Computed values

r²SCAN gives an O vacancy (charge +1; the missing O was bonded to 3 Ga; nearest metals Ga at 1.9 Å, Ga at 2.2 Å, Ga at 2.6 Å, Ga at 2.7 Å and Ga at 2.9 Å) in amorphous Ga₂O₃ (remark: not checked against measurements; a learned potential made the glass; this form is never the stable one in HSE06) an rms EPR linewidth ΔB_rms (whole pattern, In, Ga and H hyperfine structure) of 118.0 mT, a second-moment width √M2 of the full In, Ga and H ESR hyperfine envelope omitting the nucleus with the largest share of M2 of 7.5 mT and a participation ratio (PR) of the spin density as a fraction of a roughly 180-atom cell of 0.026.
GGA-PBEsol gives wurtzite GaN with Mg on 8.33% of the cation sites and Ta on 4.17% of the cation sites (stress-free, one quasi-random Ga42Mg4Ta2N48 cell) (remark: not checked against measurements) an electromechanical coupling factor kt² of 2.3 %.
r²SCAN on r²SCAN+rVV10 geometries predicts that one H2 molecule in SiOₓ glass (x = 1.75, simulated as Si₄₀O₇₀) (lowest-energy interstitial site of one cell, centre 3.08 Å from the nearest pristine host atom, shortest contact with the host H···O 2.73 Å) (remark: not checked against measurements; the glass is a bond-switching model) has an E(host + dissolved gas) − E(host) − E(free gas) of -0.05 eV.
optB88-vdW//rev-vdW-DF2 predicts that the dissociation of adsorbed COOH into adsorbed CO₂ and H on Mo/N-terminated β-Mo₂N(001) (remark: not checked against measurements) has a ΔE of reaction with adsorbates at infinite separation of -0.75 eV.
r²SCAN+rVV10 predicts that Al₀.₇₅Sc₀.₂₅N (wurtzite), La content 8.33% of cation sites ((0001) film, equibiaxial strain 0%, one SQS realization (Al₃₂Sc₁₂La₄N₄₈), single polarization domain) (remark: not checked against measurements) has a C11 of 270 GPa, a C12 of 142 GPa, a C13 of 118 GPa, a C33 of 234 GPa and a C44 of 82 GPa.
ωB97M-V//PBE0-D3(BJ) gives the gas-phase reaction Hf(MeCp)(OH)3 → Hf(MeCp)(OH)2 + OH (remark: not checked against measurements) a bond-breaking enthalpy at 298 K of 517.8 kJ mol⁻¹, a Gibbs free energy of reaction at 298 K and 1 bar of 471 kJ mol⁻¹, a Gibbs free energy of reaction at 500 K and 1 bar of 440 kJ mol⁻¹ and a Gibbs free energy of reaction at 700 K and 1 bar of 410 kJ mol⁻¹.
r²SCAN+rVV10 predicts that perovskite-phase SrTiO₃ with Ba occupying 4 of the Sr sites in 8 formula units (one quasi-random cell, (001) film at -1% biaxial strain, space group P42mc, pseudocubic axes a ≤ b) (remark: not checked against measurements; for one orientation of the dopants) has a cell parameter a of 3.911 Å, a b of 3.911 Å, a cell length c of 4.008 Å, a volume per formula unit of 61.29 Å^3 and a mean octahedron–anion–octahedron bond angle of 174.0 degrees.
r²SCAN+rVV10 gives selenium substituting for molybdenum in a free-standing 2H Janus MoSSe single layer (remark: such values missed their lab check) a (-/2-) level relative to the valence band maximum of 2.28 eV, a (-/2-) level's depth below the conduction band minimum of -0.61 eV and a (-1/-2) transition level referenced to vacuum of -3.60 eV.
ωB97M-V/SMD//B3LYP-D4 predicts that the aqueous cleavage of the Si-O bond of Si(OSi(OH)3)2F-OSi(OH)3 (a cluster model of SiO2) by water (microsolvated by 3 additional waters, in pure water, associative channel) (remark: this method missed its lab check) has a ΔE‡_elec(gas) contribution to ΔG‡ (25 °C) of 102.4 kJ mol⁻¹, a solvation part of ΔG_act (continuum model, T = 25 °C) of -41.2 kJ mol⁻¹, a ZPE correction to the activation free energy at 25 °C of -5.7 kJ mol⁻¹, a thermal enthalpy contribution to ΔG‡ at 25 °C of -3.7 kJ mol⁻¹ and an entropic contribution (−TΔS‡) to the Gibbs free energy of activation at 25 °C of 7.9 kJ mol⁻¹.
transition-state theory on optB88-vdW//r²SCAN+rVV10 predicts that the reaction NH2* + BuCCH → C6H9* + NH3 (BuCCH = 1-hexyne) on amorphous Si₃N₄ film surface with NH₂ and NH site densities of 4.3 and 4.3 nm⁻², respectively (lateral cell area 1.16 nm², under 10 Pa of gas) (remark: r2SCAN+rVV10 missed its lab check on sticking probabilities; its edge-sharing tetrahedra may be unusually reactive; one patch of a glass that a learned potential made; the slab has a lower form; with estimated vibrations) has a log10(net TOF / s⁻¹) at 150 °C, without competing reactions of -14.3, a log10(net TOF / s⁻¹) at 250 °C, without competing reactions of -11.8, a log10(net TOF / s⁻¹) at 350 °C, without competing reactions of -10.0 and a log10(net TOF / s⁻¹) at 450 °C, without competing reactions of -8.7.
RPBE//rev-vdW-DF2 gives SiH(CH₃)₂_ads on ruthenium (0001) (remark: the same calculation in rev-vdW-DF2 missed its lab check) a ΔEf (vs. CH₄(g), SiH₄(g), H₂(g)) of -0.43 eV.
ωB97M(2) with measured sublimation enthalpies predicts that the reaction MoOCl4(g) + 2 chd(g) → Mo(s) + 2 C6H6(g) + 1/2 O2(g) + 4 HCl(g) (chd: 1,3-cyclohexadiene) (remark: the same calculation in ωB97M-V missed its lab check) has a ΔH(298 K) of reaction of 1.55 eV.
GGA-PBEsol gives the band of the Si-H stretch of SiH2 bonded to C and Si (2 modes per cell) at the reacting site after the step SiH3CH3(g) → SiH2CH3* + H* (at two bonded surface atoms (bare Si and bare Si)) on otherwise H-terminated Si(110) (1.3 nm² surface cell) (remark: not checked against measurements; the product may have lower forms; rough, from few k-points) an integrated IR absorption intensity per cell, summed over both in-plane polarisations of 320 km/mol.
HSE06-D3//r²SCAN+rVV10 predicts that O2 adsorbed on Si0.5Ge0.5(100), with OH on each dimer's Si and H on its Ge, on alternate sides of the row (coverage 0.82 per nm², reacted: 2 of its O on 1 Si, inserted into a surface bond, and in the surface 1 Si-Si bond opened) (remark: not checked against measurements; one random arrangement of the alloy; other products may be lower) has a reactive adsorption energy E_ads vs. gas-phase adsorbate (more negative = stronger binding) of -2.19 eV.
r²SCAN + Boltzmann transport predicts that Si-term. C40-VSi₂(101̄1), clean flat surface (terminated with the top layer 0.52 Å above the next (Si/V) layer, (1×1) surface cell) (remark: this method missed its lab check on pure metals) has a fraction of drift momentum lost in surface scattering, 1 - p (0 if specular) of 0.580, a surface-scattering contribution to the resistivity–thickness product per surface, thick-film limit, averaged over current directions of 20.63 μΩ cm nm, a dρ/d(1/t) per surface in the thick-film limit, J ∥ [12̄10] of 15.95 μΩ cm nm, a dρ/d(1/t) per surface in the thick-film limit, J ∥ [101̄2̄] of 25.35 μΩ cm nm, a diffuse scattering fraction 1 - p before relaxation (0 for specular scattering) of 0.566 and a resistivity increase due to surface scattering times film thickness, per surface, for thick films with specularity set to zero of 35.54 μΩ cm nm.
PBE0-D3(BJ) on r²SCAN+rVV10 geometries gives the reaction Si-O + NH3 → Si-NH2 + H-O of one molecule with one Si-O bond in standard-density a-SiO₂ network prepared by the bond-switch technique (scission of a representative 1.61 Å bond, with 4 O around the attacked silicon and 2 Si subtending 132° at the leaving oxygen) (remark: not checked against measurements; the glass is a bond-switching model) a reactant complex energy with respect to the isolated molecule and the empty glass of -0.24 eV.